Calculated properties

Cd2Si2SbP3 (C2), (001) surface; r²SCAN; ionization potential 4.72 eV
spinel magnesium cobaltite(100) surface, no spin; r²SCAN; ionization potential 4.87 eV
YS2 (yttrium disulfide) (P21/c, No. 14), (112) slab; r²SCAN; ionization potential 4.90 eV
SrReO4(111) surface (Pbcn, No. 60); r²SCAN; ionization potential 3.94 eV
chalcopyrite CuAlS2 (I-42d), (110) surface; r²SCAN+rVV10; ionization potential 5.68 eV
Nd3Cu3Bi4(110) surface (I-43d, No. 220); r²SCAN (remark: 4f levels left out); ionization potential 4.29 eV
SrH4P2O6(001) surface (P-1, No. 2); r²SCAN+rVV10; ionization potential 6.54 eV
columbite-type nickel(II) metavanadate(010) surface; r²SCAN+U; ionization potential 8.04 eV
Mg2SiO4 (Fd-3m), (100) surface; r²SCAN; ionization potential 7.74 eV
SrCaMgAs2(130) surface (Cmc21, No. 36); r²SCAN+rVV10; ionization potential 3.28 eV
PbZrF6 (lead hexafluorozirconate) (Cmme, No. 67), (201) slab; r²SCAN; ionization potential 8.51 eV
AlTeI (P21/c), (100) surface; r²SCAN; ionization potential 6.39 eV
Ca2ZnSi (P21/m), (100) surface; r²SCAN; ionization potential 2.77 eV
CaSn(BO3)2(01-12) surface (R-3, No. 148); r²SCAN; ionization potential 7.69 eV
AgHg2GaSe4(001) surface (I-42m, No. 121); r²SCAN+rVV10; ionization potential 5.48 eV
C4N4S3(110) surface (Pbcn, No. 60); r²SCAN+rVV10; ionization potential 6.57 eV
C7H4OClF(10-1) surface (P21/c, No. 14); r²SCAN+rVV10; ionization potential 6.82 eV
wurtzite HgSe (P63mc), (10-10) surface; r²SCAN+rVV10; ionization potential 5.49 eV [experiment: HgSe (F-43m): ionisation energy = 5.8 eV (photoelectric threshold)]
6H-A Ba3NiSb2O9(10-10) surface; r²SCAN; ionization potential 4.46 eV
PtC8S4F12(011) surface (P21/c, No. 14); r²SCAN+D4; ionization potential 7.02 eV
cubic strontium dichloride(111) surface; r²SCAN+rVV10; ionization potential 7.58 eV
Mg2BN2Br(001) surface (C2/c, No. 15); r²SCAN; ionization potential 6.05 eV
Sr4Hf3O10 (I4/mmm), (001) surface; r²SCAN; ionization potential 4.72 eV
Li2SnGeS4(101) surface (I-42m, No. 121); r²SCAN; ionization potential 5.40 eV